Computed values

Task: estimate the PBE+D3(BJ) result for VReS2Te2 in Pm.
Answer: mass per unit volume 7.636 g/cm^3, average nearest-neighbour interatomic distance 2.458 Å, a-axis length 5.876 Å, cell parameter along the b axis 3.161 Å, lattice constant c 13.06 Å and β angle of the conventional unit cell 94.31 °

Q: What does DFT (PBE) give for W₃MoFe₈ in P3m1 (+2% biaxial strain in (10-10), no Poisson relaxation) (remark: doubtful)?
A: The net spin moment is 0.4 μB/atom.